Relaxed structures from a DFT study of these cases:
- N on Si's site with added H near the interface of Si2N2O on Si(001)
- N on Si's site near the interface of Si2N2O on Si(001)

They can include metastable forms and reference structures, such as a clean host or a free molecule. Learned potentials proposed many of the starting structures, and made any amorphous part.

A periodic cell (H9N51O25Si160, charge -2), relaxed in r2SCAN:
245
Lattice="11.5491 0 0 0 11.5491 0 -0.0578 0.2343 28.0609" pbc="T T T"
O 7.353 7.485 0.097
N 11.326 0.238 0.161
N 3.496 3.327 0.355
Si 9.495 3.91 0.723
Si 6.54 11.485 0.673
Si 1.383 0.329 0.886
Si 5.096 3.688 0.928
Si 5.889 7.626 0.868
Si 1.369 7.762 0.916
Si 9.701 0.091 0.983
Si 10.489 7.79 0.996
Si 2.073 4.013 1.145
Si 1.901 9.798 2.044
Si 5.82 1.796 2.106
Si 9.639 5.849 2.082
Si 5.967 9.635 2.099
Si 9.535 2.05 2.247
Si 5.6 5.693 2.184
Si 9.763 9.659 2.245
Si 1.681 2.068 2.413
Si 1.934 5.969 2.367
Si 7.661 5.778 3.439
Si 3.906 9.725 3.383
Si 3.817 1.888 3.489
Si 7.637 1.956 3.59
Si 11.488 5.742 3.598
Si 7.8 9.584 3.568
Si 0.094 9.713 3.624
Si 11.369 2.003 3.742
Si 3.84 5.896 3.693
Si 3.849 3.846 4.878
Si 7.691 3.901 4.9
Si -0.005 7.719 4.928
Si 7.713 7.656 4.912
Si 3.883 7.856 4.928
Si 7.719 11.544 4.915
Si 3.843 11.558 4.892
Si 11.495 3.908 5.05
Si 11.523 11.587 5.023
Si 1.944 3.845 6.28
Si 5.766 3.888 6.254
Si 9.565 3.881 6.345
Si 1.933 7.725 6.28
Si 5.804 7.737 6.29
Si 9.624 7.674 6.325
Si 1.94 11.57 6.306
Si 5.779 11.558 6.258
Si 9.594 11.544 6.356
Si 5.789 1.957 7.61
Si 1.95 5.768 7.63
Si 5.768 5.787 7.643
Si 5.805 9.649 7.64
Si 1.946 1.944 7.663
Si 9.611 1.949 7.69
Si 9.611 5.754 7.737
Si 1.914 9.635 7.655
Si 9.608 9.608 7.692
Si 0.015 1.947 9.028
Si 7.68 1.949 9.031
Si 3.88 1.953 8.994
Si 0.045 5.699 9.042
Si 3.85 5.751 9.011
Si 0.008 9.628 9.047
Si 3.87 9.602 8.973
Si 7.659 5.732 9.072
Si 7.69 9.633 9.053
Si 0.022 7.645 10.341
Si 3.839 7.676 10.341
Si 3.905 11.55 10.291
Si 3.862 3.842 10.41
Si 7.66 7.679 10.375
Si 0.034 11.589 10.39
Si 7.727 11.584 10.384
Si 0.081 3.794 10.501
Si 7.651 3.803 10.495
Si 1.927 7.642 11.712
Si 5.733 7.591 11.72
Si 9.629 7.677 11.656
Si 5.787 11.539 11.699
Si 2.024 11.586 11.661
Si 9.651 11.625 11.746
Si 9.639 3.844 11.796
Si 2.048 3.75 11.907
Si 5.684 3.719 11.889
Si 5.715 9.565 12.949
Si 1.916 9.65 12.934
Si 9.636 9.619 12.953
Si 9.58 5.821 13.091
Si 2.53 1.731 13.244
Si 9.599 1.957 13.222
Si 5.712 5.702 13.168
Si 1.964 5.77 13.16
Si 5.548 1.727 13.289
N 4.017 1.295 14.138
H 1.309 1.773 14.23
Si 7.672 9.512 14.204
Si 3.788 9.63 14.295
Si 0.012 9.829 14.279
Si 11.509 5.961 14.408
Si 7.636 1.91 14.537
Si 7.663 5.741 14.492
Si 3.842 5.72 14.616
Si 11.125 2.078 15.014
Si 3.855 11.603 15.53
Si 7.696 11.354 15.582
Si 7.583 7.737 15.744
Si 3.769 7.785 15.703
Si -0.029 7.999 15.673
Si 7.763 3.862 15.93
Si -0.019 4.232 15.944
Si 11.389 11.483 15.975
Si 3.691 3.93 16.147
Si 5.802 10.803 16.792
Si 9.544 8.202 16.921
Si 5.614 8.232 17.043
Si 1.863 7.934 17.073
Si 5.788 3.747 17.22
Si 9.364 11.096 17.183
Si 1.87 11.233 17.156
Si 9.686 4.439 17.353
Si 1.851 4.735 17.357
N 1.968 9.56 17.932
O 9.281 0.993 18.012
N 1.668 6.407 18.057
N 9.08 9.577 18.068
N 6.05 2.256 18.276
H 10.06 3.363 18.301
O 5.307 7.347 18.444
N 1.968 0.746 18.546
Si 9.736 6.585 18.507
O 1.487 3.619 18.555
N 6.302 4.756 18.632
Si 6.13 0.558 18.683
N 8.233 7.172 19.137
Si 1.739 2.279 19.398
Si 5.488 6.038 19.41
Si 8.834 1.49 19.472
Si 6.629 3.324 19.493
Si 8.278 8.867 19.484
Si 1.661 9.536 19.636
N 4.847 11.255 19.578
Si 3.316 0.408 19.681
Si 1.093 6.63 19.687
N 10.992 7.092 19.677
N 7.475 0.516 19.858
O 6.801 9.424 19.936
N 3.37 2.105 19.98
N 8.227 3.049 19.962
N 4.093 5.198 19.998
H 7.894 6.695 19.965
O 0.073 9.706 19.977
N 2.091 7.993 20.333
O 10.104 1.211 20.448
N 2.496 10.712 20.587
Si 4.113 3.475 20.658
Si 10.839 8.47 20.708
Si 5.494 10.063 20.724
N 1.319 5.388 20.8
O 6.241 6.525 20.839
N 0.799 2.535 20.933
O 5.705 3.189 20.851
N 9.22 8.848 20.946
Si 2.982 5.53 21.237
N 4.711 8.649 21.433
Si 7.475 0.381 21.572
Si 10.836 2.115 21.58
Si 8.417 3.306 21.668
O 10.029 3.54 21.786
Si 1.326 3.957 21.77
Si 3.058 8.187 21.796
N 3.042 3.935 21.871
N 6.009 11.179 21.974
H 7.682 4.481 22.113
Si 5.887 7.505 22.104
O -0.029 8.281 22.182
Si 2.403 10.832 22.262
N 8.69 11.023 22.337
N 8.018 1.815 22.484
N 3.044 6.64 22.515
Si 8.668 9.34 22.479
O 3.594 0.223 22.73
N 7.153 8.52 22.753
O 1.054 11.463 22.841
N 2.576 9.315 22.98
Si 5.12 0.359 23.208
N 10.735 1.468 23.209
Si 9.117 0.761 23.4
N 5.161 2.07 23.381
H 6.036 2.575 23.385
N 0.798 4.301 23.434
N 5.369 6.428 23.466
H 6.773 8.858 23.638
Si 11.091 8.12 23.736
Si 0.794 1.129 23.881
O 7.935 6.093 23.853
N 10.528 6.538 23.925
N 9.717 9.162 23.914
N 2.189 2.16 23.954
Si 3.762 6.013 23.981
Si 3.865 2.639 24.294
N 3.489 4.349 24.438
Si 11.311 5.141 24.422
Si 6.516 6.001 24.605
Si 2.189 9.402 24.637
Si 1.882 3.712 24.66
Si 9.201 5.978 24.806
N 0.873 8.254 24.841
N 5.4 11.382 24.804
N 8.51 11.602 24.901
N 9.864 4.39 25.008
H 1.776 10.734 24.961
H 5.21 10.435 25.104
O 6.544 4.503 25.229
Si 9.194 10.071 25.276
O 0.552 0.754 25.444
N 3.197 6.816 25.405
O 3.452 9.324 25.734
O 6.43 7.147 25.769
N 0.657 5.569 25.878
Si 1.502 7.018 25.873
N 4.116 2.092 25.96
Si 5.41 0.993 26.065
N 6.853 1.978 26.142
O 8.071 9.225 26.115
O 8.911 6.719 26.225
N 9.783 1.769 26.322
N 1.627 3.271 26.328
O 10.408 10.52 26.272
Si 8.249 1.006 26.369
Si 9.752 3.465 26.436
Si 10.969 0.508 26.539
Si 6.867 3.645 26.597
Si 7.696 7.734 26.601
Si 3.546 7.969 26.648
Si 2.929 2.444 27.136
Si 0.792 4.444 27.259
N 8.362 3.909 27.36
N 1.985 7.699 27.39
O 5.448 11.668 27.45
O 5.765 4.237 27.578
H 10.031 8.166 27.642
N 10.781 4.002 27.685
O 4.714 8.03 27.729
O 2.39 1.018 27.766
N 8.14 0.295 27.995

A periodic cell (H9N51O25Si160, charge -2), relaxed in r2SCAN:
245
Lattice="11.5491 0 0 0 11.5491 0 -0.0578 0.2343 28.0609" pbc="T T T"
O 7.345 7.461 0.089
N 11.327 0.235 0.163
N 3.503 3.336 0.355
Si 9.494 3.92 0.728
Si 6.536 11.492 0.673
Si 1.383 0.337 0.888
Si 5.101 3.704 0.927
Si 5.892 7.625 0.868
Si 1.371 7.769 0.912
Si 9.701 0.107 0.983
Si 10.485 7.812 0.989
Si 2.079 4.027 1.14
Si 1.91 9.815 2.032
Si 5.825 1.817 2.108
Si 9.635 5.877 2.083
Si 5.972 9.647 2.092
Si 5.597 5.711 2.198
Si 9.768 9.683 2.244
Si 9.537 2.069 2.252
Si 1.681 2.089 2.411
Si 1.935 5.984 2.37
Si 3.912 9.766 3.375
Si 3.82 1.927 3.488
Si 7.664 5.823 3.454
Si 7.639 1.999 3.593
Si 11.486 5.783 3.602
Si 7.801 9.629 3.562
Si 0.106 9.76 3.607
Si 11.373 2.05 3.744
Si 3.839 5.938 3.698
Si 7.722 0.04 4.91
Si 3.852 0.052 4.886
Si 3.854 3.891 4.876
Si 7.699 3.946 4.903
Si 7.715 7.721 4.912
Si 0.004 7.782 4.91
Si 3.89 7.91 4.918
Si 11.533 0.082 5.012
Si 11.495 3.954 5.053
Si 1.949 0.079 6.295
Si 5.786 0.07 6.257
Si 9.603 0.056 6.338
Si 1.949 3.904 6.276
Si 5.771 3.95 6.252
Si 1.94 7.801 6.265
Si 5.805 7.819 6.292
Si 9.638 7.78 6.305
Si 9.569 3.947 6.353
Si 5.797 2.02 7.609
Si 1.963 5.847 7.605
Si 5.778 5.864 7.63
Si 1.955 2.003 7.653
Si 9.616 1.998 7.679
Si 9.627 5.869 7.687
Si 1.925 9.706 7.657
Si 5.808 9.732 7.664
Si 9.616 9.703 7.713
Si 0.022 2.005 9.009
Si 3.885 2.033 8.988
Si 7.691 2.017 9.024
Si 0.045 5.822 8.99
Si 3.858 5.851 8.986
Si 7.697 5.869 9.022
Si 3.869 9.707 8.998
Si 0.028 9.723 9.055
Si 7.694 9.743 9.082
Si 3.892 0.107 10.329
Si 0.046 7.742 10.34
Si 3.864 7.767 10.337
Si 0.066 0.128 10.423
Si 7.697 0.143 10.447
Si 0.039 3.909 10.396
Si 3.867 3.946 10.371
Si 7.734 3.933 10.392
Si 7.673 7.782 10.385
Si 5.798 3.943 11.72
Si 5.745 7.737 11.739
Si 9.652 7.73 11.656
Si 1.962 7.788 11.71
Si 5.735 0.125 11.785
Si 9.669 0.129 11.753
Si 2.042 0.196 11.764
Si 1.957 3.936 11.775
Si 9.667 3.885 11.773
Si 5.674 9.68 13.031
Si 9.652 9.666 12.96
Si 1.986 9.762 12.99
Si 5.561 2.093 13.141
Si 5.731 5.814 13.133
Si 9.618 5.847 13.076
Si 1.995 5.886 13.101
Si 9.742 1.99 13.226
Si 2.315 2.094 13.239
N 3.974 2.392 13.864
Si 7.68 9.53 14.206
Si 0.042 9.848 14.271
Si 0.011 5.993 14.383
Si 7.67 1.928 14.496
Si 7.694 5.737 14.456
Si 3.788 9.688 14.47
Si 3.854 5.588 14.554
Si 0.243 2.066 14.703
Si 3.728 3.237 15.504
Si 7.615 11.351 15.6
Si 3.767 7.666 15.705
Si 7.614 7.708 15.717
Si 0.01 8.012 15.657
Si 7.841 3.856 15.912
Si 0.16 4.206 15.867
Si 3.827 11.53 15.939
Si 11.505 11.507 15.943
Si 9.573 8.215 16.894
Si 5.786 10.578 16.872
Si 5.809 3.466 17.046
Si 5.644 8.1 17.03
Si 1.852 7.865 17.12
Si 9.37 11.122 17.125
Si 1.897 11.065 17.246
Si 9.81 4.41 17.285
H 3.296 4.736 17.26
Si 1.823 4.735 17.455
O 9.281 1.004 17.98
N 1.886 9.419 18.024
N 9.1 9.591 18.037
N 1.572 6.378 18.116
N 6.074 2.078 18.202
H 10.116 3.358 18.283
O 5.301 7.223 18.425
O 1.472 3.524 18.543
N 6.136 4.585 18.498
Si 9.767 6.581 18.465
N 1.904 0.633 18.618
Si 6.141 0.396 18.674
N 8.238 7.152 19.064
Si 8.808 1.442 19.45
Si 1.703 2.185 19.408
Si 6.566 3.204 19.402
Si 5.445 5.902 19.357
Si 8.273 8.849 19.446
N 4.83 11.18 19.601
Si 3.295 0.331 19.702
Si 1.046 6.589 19.748
N 10.951 7.053 19.72
Si 1.624 9.46 19.709
N 7.484 0.428 19.854
N 8.174 3 19.91
H 7.864 6.671 19.877
O 6.782 9.352 19.933
N 3.338 2.032 19.983
N 4.052 5.123 20.009
O 0.047 9.683 20.055
O 10.073 1.17 20.436
N 2.05 7.924 20.406
Si 4.079 3.404 20.649
N 2.509 10.624 20.631
Si 10.8 8.435 20.737
Si 5.475 9.983 20.731
O 5.673 3.091 20.786
N 1.29 5.32 20.824
O 6.234 6.407 20.785
N 0.771 2.476 20.947
N 9.181 8.811 20.936
Si 2.957 5.465 21.257
N 4.701 8.556 21.427
Si 7.46 0.314 21.564
Si 10.797 2.075 21.57
Si 8.364 3.256 21.62
O 9.977 3.494 21.757
Si 1.307 3.888 21.784
Si 3.05 8.123 21.831
N 3.023 3.865 21.883
N 5.993 11.11 21.981
H 7.623 4.422 22.08
Si 5.887 7.402 22.051
O 11.484 8.248 22.211
Si 2.403 10.774 22.295
N 8.666 10.969 22.356
N 7.991 1.763 22.456
N 3.02 6.572 22.54
Si 8.638 9.284 22.478
N 7.138 8.432 22.725
O 3.582 11.724 22.773
O 1.044 11.404 22.86
N 2.59 9.259 23.017
Si 5.119 0.313 23.212
N 10.712 1.427 23.2
Si 9.092 0.726 23.392
N 5.151 2.028 23.374
H 6.023 2.539 23.368
N 0.776 4.245 23.449
N 5.365 6.353 23.443
H 6.737 8.743 23.611
Si 11.071 8.095 23.763
Si 0.773 1.087 23.873
O 7.938 6.049 23.852
N 10.525 6.507 23.943
N 9.684 9.12 23.933
N 2.173 2.114 23.963
Si 3.759 5.961 23.989
Si 3.851 2.597 24.283
N 3.474 4.304 24.448
Si 11.305 5.108 24.431
Si 6.513 5.965 24.591
Si 1.869 3.665 24.667
Si 2.185 9.372 24.664
Si 9.196 5.95 24.815
N 5.414 11.36 24.815
N 0.857 8.234 24.867
N 8.498 11.589 24.91
N 9.858 4.364 25.026
H 1.777 10.708 24.981
H 5.254 10.41 25.121
O 6.543 4.476 25.233
Si 9.169 10.052 25.282
O 0.532 0.722 25.44
N 3.2 6.785 25.41
O 6.418 7.124 25.746
O 3.448 9.3 25.76
N 0.655 5.544 25.883
Si 1.5 6.992 25.877
N 4.113 2.072 25.959
Si 5.408 0.979 26.066
O 8.04 9.214 26.124
N 6.848 1.969 26.156
O 8.898 6.704 26.226
N 9.778 1.754 26.337
N 1.619 3.243 26.342
O 10.38 10.501 26.288
Si 8.243 0.996 26.372
Si 10.957 0.486 26.541
Si 9.75 3.447 26.453
Si 6.867 3.636 26.606
Si 7.676 7.715 26.589
Si 3.546 7.937 26.654
Si 2.936 2.439 27.139
Si 0.791 4.429 27.261
N 8.36 3.898 27.376
N 1.986 7.667 27.398
O 5.441 11.664 27.459
O 5.774 4.257 27.583
H 10.027 8.18 27.636
N 10.781 3.994 27.7
O 4.711 8.01 27.738
O 2.405 1.016 27.782
N 8.136 0.297 28.007

A periodic cell (H9N51O25Si160, charge -1, net moment 1 μB), relaxed in r2SCAN:
245
Lattice="11.5491 0 0 0 11.5491 0 -0.0578 0.2343 28.0609" pbc="T T T"
O 7.352 7.482 0.098
N 11.32 0.234 0.164
N 3.493 3.326 0.359
Si 9.49 3.91 0.722
Si 6.535 11.48 0.672
Si 1.377 0.327 0.891
Si 5.094 3.688 0.926
Si 5.888 7.624 0.869
Si 1.359 7.76 0.916
Si 9.695 0.089 0.985
Si 10.477 7.792 0.999
Si 2.069 4.013 1.148
Si 1.89 9.795 2.048
Si 5.81 1.794 2.104
Si 9.624 5.853 2.086
Si 5.959 9.634 2.101
Si 9.525 2.05 2.246
Si 5.59 5.693 2.186
Si 9.751 9.659 2.252
Si 1.671 2.07 2.415
Si 1.921 5.969 2.37
Si 7.646 5.782 3.447
Si 3.896 9.726 3.382
Si 3.806 1.889 3.488
Si 7.624 1.958 3.588
Si 11.473 5.744 3.601
Si 7.786 9.587 3.575
Si 0.083 9.713 3.627
Si 11.356 2.006 3.741
Si 3.829 5.898 3.692
Si 3.834 3.848 4.875
Si 7.672 3.901 4.9
Si 7.69 7.663 4.922
Si 11.525 7.721 4.932
Si 3.87 7.859 4.927
Si 7.701 11.549 4.916
Si 3.829 11.561 4.89
Si 11.508 0.041 5.022
Si 11.476 3.909 5.051
Si 1.927 3.847 6.276
Si 5.746 3.89 6.256
Si 9.543 3.882 6.344
Si 1.92 7.73 6.279
Si 5.778 7.749 6.309
Si 9.601 7.681 6.331
Si 1.926 11.576 6.302
Si 5.76 11.566 6.262
Si 9.577 11.55 6.352
Si 5.764 1.962 7.617
Si 1.934 5.771 7.622
Si 5.745 5.786 7.649
Si 1.925 1.949 7.661
Si 9.586 1.95 7.689
Si 9.585 5.755 7.732
Si 1.896 9.643 7.65
Si 9.579 9.619 7.691
Si 5.773 9.67 7.662
Si -0.009 1.948 9.021
Si 7.656 1.949 9.034
Si 3.851 1.962 9.002
Si 0.024 5.704 9.023
Si 3.826 5.75 9.012
Si -0.016 9.63 9.027
Si 3.833 9.636 8.999
Si 7.637 5.73 9.072
Si 7.664 9.651 9.063
Si 0.001 7.651 10.32
Si 3.829 7.683 10.328
Si 3.845 11.582 10.337
Si 3.827 3.846 10.427
Si 7.652 7.684 10.364
Si -0.01 11.586 10.377
Si 7.68 11.603 10.412
Si 0.046 3.802 10.484
Si 7.627 3.792 10.504
Si 9.619 7.676 11.648
Si 5.726 7.608 11.702
Si 1.913 7.657 11.679
Si 1.937 11.625 11.706
Si 5.734 11.561 11.736
Si 9.625 11.624 11.745
Si 9.623 3.834 11.799
Si 1.988 3.748 11.916
Si 5.657 3.714 11.901
Si 1.899 9.647 12.915
Si 9.626 9.616 12.948
Si 5.701 9.568 12.951
Si 5.735 5.715 13.139
Si 1.926 5.79 13.125
Si 9.58 5.817 13.083
Si 9.68 1.944 13.219
Si 5.433 1.752 13.323
Si 2.246 1.773 13.354
N 3.851 1.351 14.182
Si 7.664 9.513 14.199
Si 3.77 9.624 14.283
Si 0.007 9.806 14.266
Si 11.506 5.963 14.411
Si 7.625 1.899 14.522
Si 3.837 5.804 14.526
Si 7.671 5.753 14.488
Si 0.136 2.001 14.704
Si 3.805 11.581 15.535
Si 7.678 11.35 15.583
Si 7.585 7.743 15.744
Si 3.768 7.807 15.72
Si -0.02 7.997 15.668
H 3.303 2.919 15.82
Si 7.813 3.86 15.907
Si 0.061 4.172 15.879
Si 11.443 11.481 15.936
Si 3.781 4.243 16.294
Si 5.779 10.81 16.789
Si 9.553 8.22 16.907
Si 1.856 7.944 17.082
Si 5.626 8.235 17.052
Si 9.373 11.12 17.159
Si 1.871 11.209 17.171
Si 5.906 3.733 17.256
Si 9.757 4.404 17.317
Si 1.795 4.782 17.406
N 1.97 9.548 17.947
O 9.296 1.016 17.991
N 9.101 9.594 18.05
N 1.65 6.422 18.075
N 6.073 2.254 18.285
H 10.088 3.354 18.305
O 5.311 7.319 18.433
N 1.979 0.742 18.544
O 1.502 3.601 18.539
Si 9.765 6.594 18.476
Si 6.144 0.544 18.688
N 6.338 4.752 18.651
N 8.255 7.168 19.105
Si 1.748 2.268 19.407
Si 5.509 6.033 19.426
Si 8.855 1.484 19.468
Si 6.65 3.314 19.523
Si 8.291 8.869 19.468
N 4.859 11.25 19.582
Si 3.326 0.4 19.685
Si 1.093 6.636 19.717
N 10.992 7.083 19.678
Si 1.662 9.531 19.651
N 7.496 0.508 19.85
H 7.923 6.695 19.94
O 6.807 9.416 19.914
N 3.385 2.101 19.971
N 8.25 3.041 19.966
N 4.112 5.188 19.999
O 0.073 9.698 19.978
N 2.095 7.99 20.344
O 10.128 1.199 20.436
N 2.5 10.709 20.589
Si 4.125 3.464 20.667
Si 10.835 8.465 20.711
Si 5.51 10.054 20.728
N 1.332 5.375 20.797
O 6.266 6.526 20.84
N 0.815 2.527 20.931
O 5.718 3.179 20.864
N 9.215 8.84 20.938
Si 2.996 5.522 21.24
N 4.721 8.64 21.429
Si 7.493 0.375 21.571
Si 10.853 2.099 21.581
Si 8.443 3.299 21.677
O 10.054 3.529 21.781
Si 1.336 3.947 21.78
Si 3.07 8.182 21.806
N 3.053 3.928 21.872
N 6.025 11.177 21.97
H 7.708 4.478 22.113
Si 5.898 7.499 22.112
O -0.03 8.27 22.18
Si 2.415 10.83 22.267
N 8.709 11.018 22.33
N 8.036 1.808 22.481
N 3.052 6.632 22.515
Si 8.675 9.335 22.479
O 3.61 0.227 22.707
N 7.159 8.52 22.753
O 1.067 11.46 22.844
N 2.59 9.313 22.984
Si 5.132 0.359 23.206
N 10.747 1.458 23.208
Si 9.13 0.752 23.404
N 5.168 2.07 23.383
H 6.044 2.571 23.415
N 0.804 4.294 23.434
N 5.374 6.422 23.465
H 6.783 8.858 23.641
Si 11.093 8.112 23.738
Si 0.804 1.122 23.889
O 7.937 6.086 23.853
N 10.53 6.53 23.924
N 9.722 9.155 23.912
N 2.195 2.156 23.955
Si 3.768 6.008 23.988
Si 3.87 2.634 24.302
N 3.493 4.345 24.44
Si 11.313 5.132 24.421
Si 6.52 5.993 24.608
Si 2.191 9.396 24.642
Si 1.886 3.709 24.669
Si 9.204 5.972 24.808
N 0.877 8.246 24.837
N 5.398 11.377 24.8
N 8.512 11.594 24.898
N 9.866 4.382 25.006
H 1.775 10.729 24.961
H 5.213 10.428 25.098
O 6.543 4.493 25.225
Si 9.196 10.063 25.277
N 3.2 6.814 25.405
O 0.556 0.749 25.45
O 3.451 9.322 25.74
O 6.431 7.139 25.77
N 0.665 5.558 25.873
Si 1.504 7.011 25.873
N 4.117 2.086 25.965
Si 5.409 0.984 26.067
N 6.852 1.97 26.14
O 8.071 9.217 26.11
O 8.913 6.712 26.226
N 9.783 1.762 26.319
N 1.627 3.263 26.332
O 10.41 10.514 26.271
Si 8.248 1 26.369
Si 9.751 3.459 26.437
Si 10.969 0.502 26.543
Si 6.865 3.637 26.596
Si 7.697 7.728 26.603
Si 3.545 7.966 26.653
Si 2.928 2.438 27.142
Si 0.791 4.438 27.261
N 8.36 3.903 27.358
N 1.982 7.692 27.391
O 5.446 11.657 27.448
O 5.763 4.232 27.576
H 10.018 8.171 27.647
N 10.779 4.001 27.686
O 4.713 8.028 27.732
O 2.389 1.014 27.773
N 8.137 0.289 27.995

A periodic cell (H9N51O25Si160, charge -1, net moment 1 μB), relaxed in r2SCAN:
245
Lattice="11.5491 0 0 0 11.5491 0 -0.0578 0.2343 28.0609" pbc="T T T"
O 7.342 7.47 0.101
N 11.323 0.229 0.171
N 3.499 3.334 0.36
Si 9.488 3.916 0.732
Si 6.533 11.489 0.683
Si 1.379 0.334 0.897
Si 5.097 3.702 0.933
Si 5.884 7.629 0.874
Si 1.364 7.769 0.915
Si 9.697 0.103 0.991
Si 10.476 7.813 1.001
Si 2.074 4.026 1.142
Si 1.904 9.813 2.04
Si 5.819 1.818 2.117
Si 9.626 5.877 2.094
Si 5.965 9.647 2.106
Si 5.59 5.714 2.204
Si 9.53 2.068 2.26
Si 9.761 9.683 2.261
Si 1.675 2.091 2.415
Si 1.929 5.983 2.371
Si 3.902 9.769 3.386
Si 3.811 1.93 3.494
Si 7.654 5.831 3.469
Si 7.631 2.005 3.604
Si 11.484 5.784 3.607
Si 7.791 9.633 3.58
Si 0.103 9.762 3.62
Si 11.368 2.055 3.749
Si 3.829 5.941 3.704
Si 7.71 0.049 4.924
Si 3.839 0.059 4.894
Si 3.843 3.894 4.883
Si 7.687 3.951 4.917
Si 7.701 7.729 4.936
Si 0.007 7.78 4.919
Si 3.876 7.912 4.927
Si 11.528 0.09 5.02
Si 11.491 3.958 5.059
Si 1.94 0.09 6.309
Si 5.768 0.081 6.268
Si 9.598 0.069 6.345
Si 1.941 3.91 6.288
Si 5.755 3.956 6.265
Si 1.937 7.808 6.29
Si 5.779 7.827 6.314
Si 9.641 7.782 6.308
Si 9.565 3.954 6.357
Si 5.777 2.028 7.626
Si 1.956 5.847 7.626
Si 5.75 5.866 7.649
Si 1.943 2.013 7.672
Si 9.612 2.011 7.69
Si 9.617 5.872 7.693
Si 1.921 9.723 7.678
Si 9.631 9.71 7.705
Si 5.777 9.75 7.681
Si 0.014 2.023 9.034
Si 3.865 2.044 9.019
Si 7.68 2.018 9.023
Si 0.031 5.84 9.001
Si 3.838 5.847 9.029
Si 7.679 5.861 9.021
Si 7.698 9.726 9.039
Si 3.845 9.754 9.049
Si 0.029 9.764 9.078
Si 0.025 7.771 10.336
Si 3.838 7.787 10.347
Si 7.72 0.108 10.389
Si 3.863 0.163 10.415
Si 0.01 3.934 10.415
Si 3.831 3.935 10.432
Si 7.688 3.93 10.399
Si 7.663 7.784 10.361
Si 0.092 0.17 10.478
Si 9.629 7.742 11.644
Si 5.797 0.097 11.746
Si 9.653 0.114 11.741
Si 5.74 7.739 11.714
Si 1.929 7.869 11.709
Si 5.768 3.89 11.773
Si 9.621 3.896 11.771
Si 1.905 3.999 11.831
Si 2.036 0.347 11.914
Si 5.699 9.675 13.012
Si 9.645 9.663 12.963
Si 1.959 9.835 13.007
Si 5.848 1.981 13.132
Si 5.754 5.819 13.104
Si 9.579 5.863 13.059
Si 1.917 5.978 13.104
Si 9.658 1.98 13.19
Si 1.95 2.306 13.496
Si 7.682 9.52 14.212
Si 0.021 9.847 14.292
Si 11.489 6.006 14.396
Si 3.804 9.73 14.419
Si 7.733 1.902 14.534
Si 7.676 5.75 14.464
Si 3.845 5.858 14.477
Si 11.483 2.066 14.724
N 3.138 2.697 14.753
H 3.5 1.785 15.142
Si 7.65 11.33 15.613
Si 7.609 7.71 15.731
Si 3.786 7.805 15.73
Si -0.014 8.007 15.672
Si 7.749 3.854 15.902
Si 3.61 3.986 15.873
Si 11.474 4.203 15.867
Si 3.882 11.45 15.976
Si 11.471 11.499 15.963
Si 9.56 8.208 16.913
Si 5.847 10.586 16.916
Si 5.761 3.546 17.141
Si 1.853 7.848 17.095
Si 5.668 8.122 17.069
Si 1.893 11.06 17.243
Si 9.376 11.105 17.161
Si 9.66 4.414 17.328
Si 1.751 4.64 17.311
O 9.264 0.997 17.994
N 1.658 6.292 18.043
N 1.875 9.404 18.005
N 9.1 9.577 18.06
N 6.035 2.117 18.23
H 10.049 3.344 18.274
O 5.297 7.227 18.44
O 1.485 3.48 18.478
N 6.177 4.618 18.545
Si 9.74 6.567 18.471
N 1.914 0.622 18.609
Si 6.133 0.425 18.705
N 8.229 7.148 19.089
Si 1.705 2.174 19.401
Si 6.577 3.217 19.445
Si 5.452 5.921 19.397
Si 8.81 1.443 19.469
Si 8.281 8.841 19.476
N 4.832 11.177 19.611
Si 3.293 0.317 19.709
Si 1.084 6.539 19.688
N 10.989 7.027 19.664
Si 1.629 9.433 19.696
N 7.472 0.45 19.871
N 8.182 3.002 19.934
H 7.864 6.667 19.905
N 3.34 2.023 19.977
N 4.058 5.111 20.005
O 6.798 9.361 19.953
O 0.055 9.647 20.053
O 10.078 1.158 20.44
N 2.074 7.888 20.361
N 2.504 10.603 20.62
Si 4.079 3.389 20.661
Si 10.823 8.388 20.73
Si 5.483 9.982 20.75
O 5.675 3.094 20.814
N 1.302 5.294 20.794
O 6.237 6.414 20.813
N 0.773 2.469 20.929
N 9.205 8.776 20.949
Si 2.96 5.45 21.255
N 4.705 8.554 21.434
Si 7.461 0.314 21.583
Si 10.807 2.061 21.576
Si 8.379 3.251 21.65
O 9.992 3.483 21.764
Si 1.307 3.876 21.781
Si 3.051 8.106 21.816
N 3.023 3.853 21.885
N 5.997 11.108 21.994
H 7.641 4.42 22.107
Si 5.889 7.41 22.084
O -0.046 8.188 22.2
Si 2.397 10.757 22.288
N 8.678 10.961 22.347
N 8.001 1.756 22.474
N 3.023 6.559 22.532
Si 8.656 9.275 22.484
N 7.146 8.438 22.738
O 1.044 11.399 22.849
O 3.582 11.706 22.755
N 2.575 9.238 22.999
Si 5.111 0.304 23.223
N 10.721 1.416 23.204
Si 9.104 0.711 23.4
N 5.144 2.018 23.379
H 6.021 2.52 23.395
N 0.774 4.237 23.441
N 5.362 6.359 23.461
H 6.753 8.762 23.623
Si 11.078 8.071 23.758
Si 0.78 1.072 23.881
O 7.931 6.045 23.868
N 10.515 6.492 23.947
N 9.706 9.116 23.926
N 2.174 2.105 23.965
Si 3.755 5.955 23.995
Si 3.85 2.591 24.295
N 3.47 4.298 24.447
Si 11.299 5.092 24.429
Si 6.508 5.956 24.61
Si 1.864 3.659 24.669
Si 2.183 9.352 24.652
Si 9.192 5.936 24.829
N 5.398 11.349 24.825
N 0.859 8.215 24.861
N 8.503 11.571 24.91
N 9.854 4.347 25.028
H 1.777 10.692 24.958
H 5.228 10.401 25.132
O 6.533 4.461 25.237
Si 9.182 10.036 25.284
O 0.536 0.704 25.446
N 3.196 6.774 25.416
O 3.445 9.288 25.748
O 6.415 7.109 25.77
N 0.654 5.528 25.878
Si 1.497 6.978 25.881
N 4.112 2.068 25.969
Si 5.403 0.969 26.076
O 8.05 9.194 26.114
N 6.847 1.954 26.156
O 8.898 6.686 26.243
N 9.778 1.739 26.338
N 1.615 3.232 26.343
O 10.385 10.488 26.295
Si 8.243 0.981 26.375
Si 10.959 0.473 26.548
Si 9.747 3.433 26.459
Si 6.863 3.622 26.61
Si 7.678 7.704 26.602
Si 3.541 7.933 26.657
Si 2.933 2.433 27.147
Si 0.786 4.418 27.262
N 8.357 3.884 27.379
N 1.979 7.664 27.398
O 5.436 11.658 27.471
O 5.774 4.245 27.59
N 10.777 3.985 27.705
O 4.703 8.015 27.743
H 10.013 8.184 27.65
O 2.402 1.012 27.791
N 8.133 0.289 28.013
